Calculations on the B_Ga–Sc_Ga defect pair at the (101̄0) 180° domain wall in wurtzite GaN (zigzag-type inversion domain wall (IDB*), charge 0, defect occupying (0.333, 0.667, 0) and (-0.667, -0.333, 0) of the non-polar reference cell, one per 99 Å² of wall) with PBEsol on r2SCAN+rVV10 geometries (remark: not checked against measurements) yield a defect–domain-wall binding energy (positive = attractive) of 0.249 eV and an abs(ΔE) between the two domains of 0.000 eV.
With r2SCAN on r2SCAN+rVV10 geometries, we obtain for N impurity replacing O at the 180° DW on (100) in the polar o-phase (Pca2_1) of HfO₂ (with the tetragonal pattern reversed and the polar layers in register, charge -1, defect at (0.25, 0.75, 0.25) of the non-polar parent's cell, 3-fold O site, one defect per 51 Å² of wall) (remark: not checked against measurements; uncorrected for its images' field, which can attract the wall) a defect–domain-wall binding energy (positive = attractive) of 0.052 eV and an abs(ΔE) between the two domains of 0.002 eV.
Calculations on oxygen substituting for nitrogen at the 180-degree domain wall on (213̄0) in wurtzite AlN (IDB*-type domain wall, kink period 2½ cells, stepping by propagation of existing kinks, biaxially strained +2% normal to the polar direction, charge +1, one defect for every 82 Å² of wall) with r2SCAN on r2SCAN+rVV10 geometries (remark: not checked against measurements; uncorrected for its images' field, which can attract the wall) yield a defect–domain-wall binding energy (positive = attractive) of 0.120 eV and an abs(ΔE) between the two domains of 0.000 eV.
With LDA on r2SCAN+rVV10 geometries, we obtain for an O vacancy at the 180° domain wall on (010) in polar orthorhombic (Pca2₁) ZrO₂ (reversal of the tetragonal pattern with no offset of the polar layers, giving a local Pbca motif, 0 charge state, defect at (0.25, 0.75, 0.25) referred to the nonpolar parent lattice, oxygen site with 3-fold coordination, wall coverage of one defect per 54 Å²) (remark: not checked against measurements) a defect–domain-wall binding energy (positive = attractive) of 0.021 eV and an abs(ΔE) between the two domains of 0.001 eV.
Calculations on Ta in place of Ti at the head-to-tail 90° domain wall on (101) in tetragonal PbTiO3 (charge +1, defect at (0.5, 0.5, 0.5) of the non-polar parent's cell, one defect per 89 Å² of wall) with r2SCAN on r2SCAN+rVV10 geometries (remark: not checked against measurements; the periodic cell distorts the wall's potential step; uncorrected for its images' field, which can attract the wall) yield a defect–domain-wall binding energy (positive = attractive) of 0.089 eV and an abs(ΔE) between the two domains of 0.002 eV.
With LDA on r2SCAN+rVV10 geometries, we obtain for aluminum substituting for gallium at the 180-degree domain wall on (213̄0) in wurtzite GaN (IDB*, kink density 1 per 2.5 cells, wall displacement via kink migration, charge 0, wall coverage one defect per 87 Å²) (remark: not checked against measurements) a defect–domain-wall binding energy (positive = attractive) of 0.060 eV and an abs(ΔE) between the two domains of 0.000 eV.
With LDA on r2SCAN+rVV10 geometries, we obtain for Ba impurity replacing Hf at the 180° DW on (010) in the polar o-phase (Pca2_1) of Hf₀.₅Zr₀.₅O₂ (Pbca-like wall with tetragonal mode reversed and polar layers in registry, layered cation order along c, q = -2, defect at (0, 0, 0) in the nonpolar parent cell, one defect per 53 Å² of wall) (remark: not checked against measurements; uncorrected for its images' field, which can attract the wall) a defect–domain-wall binding energy (positive = attractive) of 0.153 eV and an abs(ΔE) between the two domains of 0.000 eV.
Calculations on Si impurity replacing Hf at the 180° DW on (110) in the polar o-phase (Pca2_1) of Hf₀.₅Zr₀.₅O₂ (with the tetragonal pattern reversed and the polar layers in register, cations ordered in planes that alternate along c, charge 0, defect at (0.5, 0.5, 0) of the non-polar parent's cell, one defect per 74 Å² of wall) with HSE06 on r2SCAN+rVV10 geometries (remark: not checked against measurements) yield a defect–domain-wall binding energy (positive = attractive) of 0.404 eV and an abs(ΔE) between the two domains of 0.001 eV.
Calculations on a vacancy of O at the head-to-tail 90° domain wall on (101) in tetragonal PbTiO3 (+2 charge state, defect on the (0.5, 0.5, 0) site of the nonpolar parent phase's unit cell, one defect for every 89 Å² of wall) with r2SCAN on r2SCAN+rVV10 geometries (remark: not checked against measurements; the periodic cell distorts the wall's potential step; uncorrected for its images' field, which can attract the wall) yield a defect–domain-wall binding energy (positive = attractive) of 0.170 eV and an abs(ΔE) between the two domains of 0.265 eV.
Calculations on Fe in place of Ti paired with a vacancy of O at the head-to-tail 90° domain wall on (101) in tetragonal PbTiO3 (charge +1, defect at (0.5, 0.5, 0.5) and (0.5, 0.5, 1) of the non-polar parent's cell, one defect per 89 Å² of wall) with LDA on r2SCAN+rVV10 geometries (remark: not checked against measurements; the periodic cell distorts the wall's potential step; uncorrected for its images' field, which can attract the wall) yield a defect–domain-wall binding energy (positive = attractive) of 0.097 eV and an abs(ΔE) between the two domains of 0.559 eV.
Calculations on Al impurity replacing Hf at the 180° DW on (100) in the polar o-phase (Pca2_1) of Hf₀.₅Zr₀.₅O₂ (with the tetragonal pattern reversed and the polar layers in register, cations ordered in planes that alternate along c, charge -1, defect at (0, 0, 0) of the non-polar parent's cell, one defect per 51 Å² of wall) with PBEsol on r2SCAN+rVV10 geometries (remark: not checked against measurements; the wall slides freely from some places; the wall is held partway through a step, so it depends on the defects' spacing; uncorrected for its images' field, which can attract the wall) yield a defect–domain-wall binding energy (positive = attractive) of 0.256 eV.
With LDA on r2SCAN+rVV10 geometries, we obtain for wurtzite AlN with Mg on an Al site and O on an N site, paired, at the 180° domain wall on (101̄0) (zigzag-type inversion domain wall (IDB*), charge 0, defect occupying (0.333, 0.667, 0) and (-0.333, 0.333, 0) of the non-polar reference cell, one per 93 Å² of wall) (remark: not checked against measurements) a defect–domain-wall binding energy (positive = attractive) of 0.210 eV and an abs(ΔE) between the two domains of 0.000 eV.